DFT results

[AM05] TaZn7 (space group No. 225): density of states within about 0.2 eV of the Fermi energy = 0.257 states/eV per atom
[DFT (r2SCAN)] LaRhNiSnSb (space group No. 129): density of states within about 0.2 eV of the Fermi energy = 0.621 states/eV per atom
[DFT-PBEsol] Sc2Au2Cd3 (space group R-3m): density of states within about 0.2 eV of the Fermi energy = 0.438 states/eV per atom
[optB88-vdW] Nb2V2B3 (space group No. 12): density of states within about 0.2 eV of the Fermi energy = 0.470 states/eV per atom
[DFT (r2SCAN)] ScTi2AlO6 (space group No. 146), lattice parameters set to ScTi2VO6 values: density of states within about 0.2 eV of the Fermi energy = 0.449 states/eV per atom, near-EF spin polarization = 100 %, maximum spin magnetic moment on a single atom = 0.888 Bohr magnetons
[hybrid DFT (HSE06)] NbAg (space group No. 129): density of states within about 0.2 eV of the Fermi energy = 0.505 states/eV per atom, Fermi velocity averaged over the Fermi surface = 6.033 10⁵ m/s
[hybrid DFT (HSE06)] Pd2CuSn (space group No. 225): density of states within about 0.2 eV of the Fermi energy = 0.296 states/eV per atom, Fermi velocity averaged over the Fermi surface = 11.88 10⁵ m/s
[DFT-PBEsol] AgSmSe2 (space group No. 166), lattice parameters set to NaSmSe2 values: density of states within about 0.2 eV of the Fermi energy = 2.550 states/eV per atom, Fermi velocity averaged over the Fermi surface = 0.564 10⁵ m/s, near-EF spin polarization = 94.96 %, maximum spin magnetic moment on a single atom = 5.277 Bohr magnetons
[DFT-PBEsol] Hf3Zr3PtSb2 (space group P-62m), -1% biaxial strain in the (0001) plane: density of states within about 0.2 eV of the Fermi energy = 0.661 states/eV per atom, ΔE vs. the undeformed cell = 3.398 meV/atom, average in-plane stress (σxx + σyy)/2 (tensile > 0) = -2.416 GPa
[SCAN] ordered Ta0.5Nb0.5W (space group No. 225): density of states within about 0.2 eV of the Fermi energy = 0.625 states/eV per atom, Fermi velocity averaged over the Fermi surface = 7.678 10⁵ m/s
[WC] Ti3Co2Cu2 (space group I4/mmm) (remark: doubtful: the run may have ended in a false, metastable or unconverged electronic or spin state): density of states within about 0.2 eV of the Fermi energy = 0.886 states/eV per atom, maximum spin magnetic moment on a single atom = 0.001 Bohr magnetons
[DFT-PBEsol] Ba2PtCu (space group No. 160), -0.75% (0001) biaxial strain: density of states within about 0.2 eV of the Fermi energy = 0.935 states/eV per atom, Fermi velocity averaged over the Fermi surface = 2.956 10⁵ m/s, ΔE vs. the undeformed cell = 1.128 meV/atom, average in-plane stress (σxx + σyy)/2 (tensile > 0) = -0.581 GPa